First-principles data

Crystal  Space group  Case  Method  Remark  Result
zinc-blende ZnS  F-43m  Sr on Zn's site  hybrid DFT (HSE06)  not converged with the cell's size  ZPL (e⁻ capture at q = +1) 3.22 eV; E_rel (e⁻ capture at q = +1) 0.66 eV; average phonon energy ⟨ħω⟩ for electron trapping at a defect of charge +1 25 meV; classical barrier height Eb for radiationless electron capture at defect charge +1 2.48 eV; peak photon energy emitted if electron capture by the +1 charge state is radiative 2.56 eV; emission FWHM at 300 K for electron capture in charge state +1 0.45 eV
scandium-doped, cation-deficient Zn0.67Mg0.33O, hexagonal BN-like polymorph with planarity enforced, 4.17% dopant and 2.08% compensating vacancies on cation sites  -  fully relaxed, single Zn29Mg16Sc2O48 SQS  DFT-PBEsol  not checked against measurements  a-axis lattice constant 3.456 Å; c-axis lattice constant 4.354 Å
cleavage of the Zr–O bond by H2O2 (O–O bond retained) in water for the Zr(OH)F2-OZr(OH)3 cluster model of ZrO2  -  3 additional explicit waters, etchant concentration 1 mol/L, via initial coordination of the entering group to the metal  LC-ωPBE-D3(BJ)/SMD//B3LYP-D4  this method missed its lab check; the metal has fewer neighbors than in many solids, so may react far more easily than its film; the metal may hold too few waters; ωB97M-V's barriers on metals are below measured ones; forms with a further bridge, which can be much lower, were left out  overall free-energy barrier ΔG‡ (25 °C, largest climb from the reactants or any earlier minimum) 65.4 kJ/mol; log10 k (Eyring, per bond, k in s⁻¹, 25 °C, 1 M etchant) 1.3
bare (0001) surface of α-Al2O3  -  C atom (in C2H6ClSi; bonded to 3 H and Si; C-Si 1.88 Å) of reacted SiMe2Cl2 (split into C2H6ClSi (on O) and Cl (on Al)), adsorbate coverage of 0.73 per nm²  HSE06 ΔSCF on r2SCAN+rVV10 geometries  its lab check passed, but had no case like this; other products may be lower  BE(C 1s) relative to E_vac of the surface prior to adsorption (single-line experimental calibration) 289.56 eV
α-Ga2O3 (R-3c) with H on 2.08% of the O sites (1.3×10²¹ cm⁻³)  -  periodic array of neutral dopants, at the undoped r2SCAN lattice, no spin-orbit coupling  TASK on r2SCAN geometries  the same calculation in HSE06 missed its lab check; the Fermi level is uncertain  EF relative to the VB edge 5.510 eV
baddeleyite-type HfO2  -  point defect Os_{Hf}, charge -3, spin 1/2, about C1 symmetry, nucleus: Os with 4 O at 1.97 to 2.09 Å and 1 Hf at 2.62 Å, part of the defect and with the most spin  r2SCAN on HSE06 geometries  this charge is never the stable one  spin density integrated over the atom's Voronoi cell 0.868 electrons
Ga on Al's site near the interface of Al2O3 on GaN(0001)  -  4.8 Å into the amorphous Al2O3 from interface 1, the Ga face, (0001), of GaN against Al2O3, at a site bonded to 4 O, Fermi level at the VBM of GaN, against α-Ga and fcc Al  hybrid DFT (HSE06)  one site in one model; a hybrid's energy for a metal is a doubtful reference; not checked against measurements  E_form(q = 0) 2.73 eV; E_form(q = -1) 6.63 eV; E_form(q = -2) 9.59 eV
reaction BH3* + F* → BH2* + HF* on Ru(0001) precovered with 11.8 F per nm²  -  lateral cell area: 1.02 nm²  optB88-vdW//rev-vdW-DF2  not checked against measurements; an adsorbed state may be short-lived  ΔE of reaction with adsorbates at infinite separation -0.91 eV
ZnO  -  point defect B_{O}, charge state +3, off-site B (interstitial–vacancy-like), free-carrier scattering neglected, defect concentration 1×10²⁰ cm⁻³  r2SCAN + T-matrix and Boltzmann transport  this method missed its lab check on dopants that give free carriers; the defect's scattering is probably a little low  lattice thermal conductivity perpendicular to the c axis at 300 K 18.2 W/m-K; phonon thermal conductivity parallel to the c-axis at T = 300 K 18.4 W/m-K
4-layer stack of WSi2N4 in AbBcBbA BcCaCcB CaAbAaC BcCaCcB stacking  -  stacking sequence read from the bottom up, capital letters denote anions  rev-vdW-DF2  not checked against measurements  valence band edge referenced to the upper vacuum level -5.205 eV; EC − E_vac,top -3.416 eV
gaseous IO2  -  name: iodine dioxide  G0W0@ωB97X-D3(BJ)//ωB97X-D3(BJ)  not checked against measurements  ionization energy of occupied level 1, counted from the highest, degenerate levels grouped 10.0 eV; ionization energy of occupied level 2, counted from the highest, degenerate levels grouped 10.9 eV; ionization energy of occupied level 3, counted from the highest, degenerate levels grouped 11.5 eV; ionization energy of occupied level 4, counted from the highest, degenerate levels grouped 11.9 eV; ionization energy of occupied level 5, counted from the highest, degenerate levels grouped 12.5 eV; ionization energy of occupied level 6, counted from the highest, degenerate levels grouped 13.9 eV
a-InGaZnO4 (cooling rate 3 K/ps)  -  Zn atom (bonded to 4 O and 1 H; to 4 O without the defect; 1.73 Å from the defect) at an O vacancy holding one H (charge -1; as H on metal; the missing O was bonded to 1 In, 1 Ga and 1 Zn; nearest metals Zn at 1.7 Å, In at 2.0 Å, Ga at 2.6 Å, Ga at 3.4 Å and Ga at 3.6 Å)  HSE06 on r2SCAN geometries  such values missed their lab check; a learned potential made the glass; metals trap two of the electrons, and in HSE06 such forms are almost never as stable as charge +1  electric quadrupole interaction constant C_Q(⁶⁷Zn) 18.9 MHz
F-atom loss on electron ionization of gaseous TiF4(AsH3) (products: TiF3(AsH3)⁺ + F + 2 e⁻)  -  -  CCSD(T)//ωB97X-D3(BJ)  not checked against measurements; some of this molecule's thresholds have a large triples correction  thermochemical reaction threshold ΔE(0 K) 12.92 eV
initially bare Si(100), with buckled dimers (p(2×2)), after adsorbing 6.8 I per nm²  -  removal of one surface atom as SiI4(g), 1.18 nm² cell  r2SCAN+rVV10  not checked against measurements; an upper bound  E_rem, lowest value among the sites found, any ligands sourced from the surface 6.04 eV
a vacancy of O at the 180° domain wall on (100) in polar orthorhombic (Pca21) ZrO2  -  with the tetragonal pattern reversed and the polar layers in register, charge 0, defect at (0.25, 0.25, 0.25) of the non-polar parent's cell, 4-fold O site, one defect per 51 Å² of wall  HSE06 on r2SCAN+rVV10 geometries  not checked against measurements  defect-to-DW binding energy (positive means attraction) 0.118 eV; absolute value of the defect energy difference between the two domains 0.004 eV
gas-phase ion-pair formation e⁻ + YCl2(NEt2) → YCl2⁻ + NEt2⁺ (rearranged) + e⁻  -  -  ωB97M-V//ωB97X-D3(BJ)  not checked against measurements  thermochemical reaction threshold ΔE(0 K) 7.34 eV
clean anatase TiO2 (101) surface  -  reaction SiH3(NiPr2) → SiH3* + NiPr2* (dissociative adsorption), lateral cell size 1.16 nm²  r2SCAN+rVV10  charges from the smooth valence density  Bader partial charge q of the Ti reaction center in the transition state 2.32 e; Bader partial charge q of the O reaction center in the transition state -1.34 e; Bader partial charge q of the Si reaction center in the transition state 2.76 e; Bader partial charge q of the N reaction center in the transition state -1.28 e
GaN  -  (Al_{Ga} + Li_{i}) complex, charge state +1  DFT (r2SCAN)  -  Q_N (Bader, single atom at r = 0.1 Å from the defect centre) -1.84 e; average partial charge from Bader analysis of 3 gallium atoms 2.0 Å away from the defect center 1.58 e; average Bader charge of 2 N atoms 3.1 Å from the defect center (lower-valued of 2 types at that distance) -1.80 e; N Bader charge averaged over 3 atoms of the type with the higher signed value among 2 types 3.1 Å from the defect center -1.63 e; partial charge q from Bader analysis of one N atom 3.2 Å away from the defect center, the lower in signed value of 2 types there -1.80 e; q_Bader(N) for one atom 3.2 Å from the defect center (higher of 2 distinct values at this distance) -1.66 e
the gas-phase dissociative ionization e⁻ + NbCl5(PMe3) → NbCl5 + PMe3⁺ + 2 e⁻  -  -  B2GP-PLYP-D3(BJ)//ωB97X-D3(BJ)  not checked against measurements  thermochemical reaction threshold ΔE(0 K) 9.17 eV
reaction Rh(acac)(cod)* → Rh(acac)* + cod* on Rh(211) precovered with 1.1 acac per nm²  -  1.78 nm² cell, acac: acetylacetonate, cod: 1,5-cyclooctadiene  harmonic transition-state theory on RPBE//rev-vdW-DF2  the barrier may be far too high, as the path may not begin at the reactant's lowest pose; close to its periodic image, so may depend on the cell's size; DFT didn't follow the whole path; may be too fast, as any rise to the separated fragments isn't counted; the reactant is unbound in this method, so this means little  log10(kf/s⁻¹) at 200 °C 3.3; log10(kf/s⁻¹) at 300 °C 5.1; log10(kf/s⁻¹) at 400 °C 6.3
reaction Si(CH3)2(N(C(CH3)(NCH(CH3)2))(CH(CH3)2))* → iPr-amd* + Si(CH3)2* on Co(0001)  -  iPr-amd: N,N'-diisopropylacetamidinate  harmonic transition-state theory on optB88-vdW//rev-vdW-DF2  the same calculation in rev-vdW-DF2 missed its lab check on barriers  log10(kf/s⁻¹) at 200 °C 6.0; log10(kf/s⁻¹) at 300 °C 7.2; log10(kf/s⁻¹) at 400 °C 8.1; log10 of the reverse rate constant in s⁻¹ at 300 °C, per site at unit coverages 3.4
cubic BAs  F-43m  K on B's site  DD-RSH-CAM  not converged with the cell's size  transition level ε(+/0) measured from the VBM 0.40 eV; transition level ε(+/0) measured down from the CBM 1.40 eV; transition level ε(0/−) measured from the VBM 0.93 eV; transition level ε(0/−) measured down from the CBM 0.86 eV; transition level ε(−/2−) measured from the VBM 1.42 eV; transition level ε(−/2−) measured down from the CBM 0.37 eV
orthorhombic Ta3N5  -  point defect P_{N}, 8f position, CN = 4 (Ta), average neighbour distance 2.12 Å  DFT (r2SCAN)  -  nearest-neighbour P–N distance, charge state +2 1.75 Å; off-center displacement of P (charge state +2) 2.21 Å
gaseous Nb(SH)3  -  name: tris(sulfanyl)niobium  CCSD(T)//ωB97X-D3(BJ)  not checked against measurements; the neutral has a lower form; this method's vertical and adiabatic electronic energies are in an impossible order, so at least one is poor  adiabatic electron affinity EA_ad (anion undergoes rearrangement) 3.32 eV